Computed values

Compound  Symmetry  Case  Theory  Remark  Result  lab value
CSe2  P42/mnm  -  M06  -  calculated smallest direct gap 3.873 eV  -
Lu2SeO5  Aem2  cell parameters taken from Bi2SeO5  HSE06+D3(BJ)  -  calculated smallest direct gap 5.522 eV  -
Y6ScAlN8  P2/m  -  LDA  doubtful: the gap is so narrow that the bands may be crossed or inverted  calculated smallest direct gap 0.152 eV  -
SrO2  Pnma  biaxial ε_∥ = +1.5%, (010) plane  HSE06  -  calculated smallest direct gap 4.758 eV  -
Ag2POF5  Imm2  cell parameters taken from Ag2AsOF5  HSE06  -  calculated smallest direct gap 3.719 eV  -
AlSeCl7  P1  -  RS-DDH  -  calculated smallest direct gap 5.207 eV  -
C6H3Cl2NO2  P21/m  pressurized to 2 GPa  DSH  -  calculated smallest direct gap 4.625 eV  -
InAlAs2  P3m1  biaxial ε_∥ = -2%, (11-20) plane  LAK  -  calculated smallest direct gap 1.361 eV  -
Xe  Fm-3m  pressurized to 2 GPa  HSE06+D3  -  calculated smallest direct gap 7.532 eV; hole mass (harmonic mean over directions) 1.000 m_e  Xe (fcc, Fm-3m) at ambient pressure: band gap 9.3 eV
GaAs5Se6Te3  P3m1  biaxial ε_∥ = +3%, (0001) plane  HSE06+D3(BJ)  -  calculated smallest direct gap 0.685 eV  -
KLuO2  P63/mmc  pressurized to 10 GPa  HSE06  -  calculated smallest direct gap 6.052 eV; shear modulus (Hill average) 71.41 GPa; Young's modulus (Hill average) 181.4 GPa; elastic constant C11 262.7 GPa; elastic constant C12 88.66 GPa; elastic constant C13 69.30 GPa  -
GeSb4Se7  P-3m1  -  PBE0-1/3  doubtful  calculated smallest direct gap 1.223 eV  -
Pb5STe4  R-3m  biaxial ε_∥ = +2.25%, (11-20) plane  MS2  -  calculated smallest direct gap 0.634 eV  -
Ba4SnCl10  I4/m  -  r2SCAN  -  calculated smallest direct gap 4.481 eV  -
InN  F-43m  pressurized to 15 GPa  HSE06  -  calculated smallest direct gap 0.844 eV  InN (zincblende, F-43m) at ambient pressure: band gap 0.61 eV (direct)
Li2PbSnS2Se2  P2  ε_biax = +1.5% in the (001) plane, all other strains zero  LDA  -  calculated smallest direct gap 1.902 eV  -